Simulation summary

mTASK gives hexagonal MoP (P-6m2) a density of states within about 0.2 eV of the Fermi level of 0.343 states/eV per atom and a mean Fermi velocity of 6.920 10⁵ m/s.

HSE06 predicts that orthorhombic TaWMo2N4 (Amm2) has a density of states within about 0.2 eV of the Fermi level of 0.333 states/eV per atom.

GGA-PBEsol predicts that TiZnGa (P-6m2) has a density of states within about 0.2 eV of the Fermi level of 0.427 states/eV per atom, a mean Fermi velocity of 3.528 10⁵ m/s, a shear modulus (Hill average) of 86.56 GPa, a Young's modulus (Hill average) of 210.9 GPa, an elastic constant C11 of 246.0 GPa and an elastic constant C12 of 82.97 GPa.

WC gives ScNi4In (F-43m) a density of states within about 0.2 eV of the Fermi level of 0.740 states/eV per atom.

HSE06 predicts that VNb3C2N2 (P4/mmm) has a density of states within about 0.2 eV of the Fermi level of 0.416 states/eV per atom.

LDA gives orthorhombic NiAsTe (Pmn21) (on the lattice of NiAsSe) a density of states within about 0.2 eV of the Fermi level of 0.445 states/eV per atom.

WC gives orthorhombic BiCuO4 (Cmmm) (-1% biaxial strain in the (001) plane) a density of states within about 0.2 eV of the Fermi level of 0.400 states/eV per atom.

HISS gives tetragonal TaFeRh2 (P4/mmm) (on the lattice of TaRuRh2) a density of states within about 0.2 eV of the Fermi level of 0.235 states/eV per atom, a spin polarisation near the Fermi level of -57.67 % and a largest spin moment on one atom of 3.235 μB.

r2SCAN+D3(BJ) gives trigonal TiPtS2Se2 (P-3m1) a density of states within about 0.2 eV of the Fermi level of 0.138 states/eV per atom.

rev-vdW-DF2 predicts that Zr3AgZn2 (P4/mmm) (-1.6% biaxial strain in the (001) plane) has a density of states within about 0.2 eV of the Fermi level of 0.674 states/eV per atom.

GGA-PBEsol gives triclinic Ti5Mo (P-1) a density of states within about 0.2 eV of the Fermi level of 1.245 states/eV per atom.

HSE06 gives rhombohedral Nb2B (R3m) a density of states within about 0.2 eV of the Fermi level of 0.506 states/eV per atom.

LDA predicts that cubic CeAu2Mg (Fm-3m) (remark: doubtful: the average over energy may be far from the value at the Fermi level itself, and can even change the other way) has a density of states within about 0.2 eV of the Fermi level of 2.205 states/eV per atom.

r²SCAN predicts that cubic La2RuPd (Fm-3m) has a density of states within about 0.2 eV of the Fermi level of 0.591 states/eV per atom, a mean Fermi velocity of 3.790 10⁵ m/s, a Drude plasma energy (mean over directions) of 3.392 eV and a resistivity times mean free path, ρλ (mean over directions) of 20.64 10⁻¹⁶ Ω m².

HSE06 predicts that tetragonal Ta2NbIn (P4/mmm) has a density of states within about 0.2 eV of the Fermi level of 0.407 states/eV per atom.

AM05 predicts that tetragonal LaNiGa3 (I-4m2) has a density of states within about 0.2 eV of the Fermi level of 0.514 states/eV per atom.

rVV10 predicts that Ru2IrNi2Al5 (P4mm) has a density of states within about 0.2 eV of the Fermi level of 0.423 states/eV per atom.

r2SCAN+SOC predicts that orthorhombic Eu4AgAs (Cmmm) (remark: doubtful) has a density of states within about 0.2 eV of the Fermi level of 1.218 states/eV per atom.

LDA predicts that hexagonal Ti3Ni2Au3 (P-62m) has a density of states within about 0.2 eV of the Fermi level of 0.853 states/eV per atom.

r2SCAN+SOC predicts that tetragonal Hf2W (I4/mmm) has a density of states within about 0.2 eV of the Fermi level of 1.313 states/eV per atom and a mean Fermi velocity of 3.464 10⁵ m/s.

rVV10 gives tetragonal Ti2Ru3Ga (P4/mmm) (remark: doubtful) a density of states within about 0.2 eV of the Fermi level of 0.484 states/eV per atom.

AM05 gives Hf2RhCu3 (P4mm) (at 4 GPa) a density of states within about 0.2 eV of the Fermi level of 0.495 states/eV per atom.

rVV10 gives trigonal Ti2S3Te (P3m1) a density of states within about 0.2 eV of the Fermi level of 0.401 states/eV per atom, a shear modulus (Hill average) of 22.63 GPa, a Young's modulus (Hill average) of 56.87 GPa, an elastic constant C11 of 112.1 GPa, an elastic constant C12 of 28.96 GPa and an elastic constant C13 of 14.04 GPa.

r²SCAN predicts that hexagonal ScSe (P-6m2) has a density of states within about 0.2 eV of the Fermi level of 1.381 states/eV per atom, a mean Fermi velocity of 2.294 10⁵ m/s, a shear modulus (Hill average) of 57.70 GPa, a Young's modulus (Hill average) of 141.7 GPa, an elastic constant C11 of 140.8 GPa and an elastic constant C12 of 52.10 GPa.